DFT results

compound & space group & system & theory & remark & change in harmonic wavenumber when the defect's silicon-28 atom is replaced by silicon-30 [cm⁻¹] & change in harmonic vibrational frequency on ¹⁸O labelling of one ¹⁶O lying 1.66 Å from the Si of the defect [cm⁻¹] \\
\hline
monoclinic HfO2 & P21/c & Si on Hf's site, charge 0, C1 symmetry, local vibrational mode: the 2nd highest of 2, mainly a stretch of O-Si & DFT-r2SCAN & its lab check passed, but had no case like this; may lie within the host's longitudinal optical band & -6.6 & -26.2 \\